Calculated properties

DFT-PBEsol gives Nb4Co (space group I4/m) a calculated bandgap of 0.00 eV.
DFT (r2SCAN) predicts that Ba₂MgCdZn₂Se₆ (space group C2/m) (remark: without LO-TO splitting) has a top zone-centre optical mode of 244 cm⁻¹.
DFT-PBEsol predicts that Hf₂GePtS₈ (space group C2/m) has a transverse sound velocity vt of the polycrystalline aggregate of 2.225 km s⁻¹ and an elastic Debye temperature θD of 267.4 K.
DFT-PBEsol gives ordered Ga₀.₄Al₀.₆N (space group Imm2) (pressurized to 5 GPa) an average volume per atom of 10.6 Å³/atom.
r2SCAN+D4+SOC gives NaCu₂PSe₄ (space group I-42m) a conduction-band effective mass of 0.19 mₑ.
DFT (r2SCAN) gives Mg₃AsCl₃ (space group Pm-3m) a density of 2.880 g/cc, a mean distance to the closest neighbouring atom of 2.636 Å, an a-axis lattice constant of 5.273 Å and an avg. NN distance at the Mg site (6 neighbors) of 2.636 Å.
DFT (r2SCAN) gives Cs₂Li₄Br₅Cl (space group I-42m) (strained +3.6% in shear between [100] and [001]) a calculated direct band gap of 5.358 eV.
DFT (LDA) predicts that Cu₂MgSiSe₂Te₂ (space group C2) (remark: doubtful: it includes the strain energy of another functional's geometry) has a formation energy of -0.36 eV per atom.
DFT (r2SCAN) predicts that ordered ZnS₀.₄Se₀.₆ (space group Imm2) (-2.4% uniaxial deformation along [010]) (remark: without LO-TO splitting) has a top zone-centre optical mode of 334 cm⁻¹.
AM05 gives In5P4As (space group R3m) an average volume per atom of 26.1 Å³/atom.
HSEsol predicts that Hf₂Zr₃TiN₆ (space group P-62m) has a calculated bandgap of 0.00 eV.
DFT-PBEsol predicts that InB3P2As2 (space group P3m1) has a lowest optical phonon frequency at Γ (imaginary shown as negative) of 28.62 cm⁻¹.
hybrid DFT (HSE06) predicts that La₂AgCu (space group Amm2) has a density of states N(E) averaged over approximately EF ± 0.2 eV of 0.701 states/eV per atom and a mean Fermi velocity ⟨vF⟩ of 2.793 10⁵ m/s.
r2SCAN+D3(BJ) gives W₂NbS₃Se₃ (space group Cm) a formation energy of -0.91 eV per atom.
hybrid DFT (HSE06) gives SrPdF₆ (space group Fm-3m) a calculated direct band gap of 4.616 eV.
N12 predicts that Nb₂W₃Ta₄ (space group P-3m1) has a formation energy of -0.06 eV per atom.
hybrid DFT (HSE06) gives CaAu₂Ge₂ (space group I4/mmm) (remark: without LO-TO splitting) a top zone-centre optical mode of 249 cm⁻¹.
DFT (r2SCAN) predicts that HfNb₂MoO₆ (space group R3) (remark: doubtful: two programs disagree under PBEsol) has an a-axis lattice constant of 5.105 Å and a cell parameter along the c axis of 15.79 Å.
DFT (r2SCAN) gives TiIrRuGe (space group I-4m2) (lattice fixed to that of TiIrCoGe) a mean distance to the closest neighbouring atom of 2.625 Å and an avg. NN distance at the Ru site (12 neighbors) of 2.663 Å.
DFT-PBEsol gives VWP₂ (space group Pmc2₁) an average volume per atom of 13.6 Å³/atom.
HSE06+D3(BJ) predicts that Hf₂ZrS₄Te₂ (space group P3m1) (pressurized to 2 GPa) has a calculated bandgap of 0.00 eV.
DFT (r2SCAN) predicts that AlHfPd2 (space group P4/mmm) has a formation energy of -0.76 eV per atom.
DFT-PBEsol predicts that SrPd₂SiP (space group I4mm) has a density of states N(E) averaged over approximately EF ± 0.2 eV of 0.444 states/eV per atom.
DFT (r2SCAN) predicts that CrMo2Ru6Si3 (space group Immm) (remark: doubtful: it relaxed to a cell whose proportions differ from the given one's by over 8%; without LO-TO splitting) has a top zone-centre optical mode of 307 cm⁻¹.